## BiRuSe (space group P21/c), Se vacancy
r2SCAN with HSE06 band edges results
zero-phonon transition energy for hole capture by the q = -2 defect: 0.66 eV
reorganization energy for hole capture by the q = -2 defect: 0.11 eV
average vibrational quantum for hole capture by a center of charge -2: 19 meV
lower bound on the Huang–Rhys factor S for hole capture in charge state -2: 5.6
classical hole capture barrier (q = -2): 0.72 eV
photoluminescence peak energy for radiative recombination of a valence-band hole with the defect in charge state -2: 0.55 eV

## Al2SiTe (space group I-42d), N on Si's site
r2SCAN+rVV10 with HSE06 band edges results
remark: further charges may be stable
zero-phonon transition energy for hole capture by the q = -1 defect: 1.27 eV
reorganization energy for hole capture by the q = -1 defect: 0.41 eV
average vibrational quantum for hole capture by a center of charge -1: 34 meV
lower bound on the Huang–Rhys factor S for hole capture in charge state -1: 12.1
classical hole capture barrier (q = -1): 0.45 eV
photoluminescence peak energy for radiative recombination of a valence-band hole with the defect in charge state -1: 0.86 eV

## monoclinic LuBiO3 (space group #15), chlorine substitutional on oxygen (Cl_O), site 8f at 0.17 0.46 0.37
r2SCAN with HSE06 band edges results
zero-phonon transition energy for hole capture by the q = 0 defect: 3.20 eV
reorganization energy for hole capture by the q = 0 defect: 1.41 eV
average vibrational quantum for hole capture by a center of charge 0: 31 meV
classical hole capture barrier (q = 0): 0.57 eV
photoluminescence peak energy for radiative recombination of a valence-band hole with the defect in charge state 0: 1.80 eV
luminescence band width at room temperature for capture of a hole by the defect with charge 0: 0.67 eV

## Sr2ZnSi2O7 (space group P-421m), Sr vacancy
r2SCAN with HSE06 band edges results
remark: further charges may be stable
zero-phonon transition energy for electron capture by the q = -1 defect: 3.85 eV
reorganization energy for electron capture by the q = -1 defect: 1.38 eV
average phonon energy ⟨ħω⟩ for electron trapping at a defect of charge -1: 77 meV
Huang–Rhys factor S (lower bound, electron capture, q = -1): 17.8
classical electron capture barrier ΔEb (initial charge -1): 1.10 eV
photoluminescence peak energy for radiative recombination of a conduction-band electron with the defect in charge state -1: 2.47 eV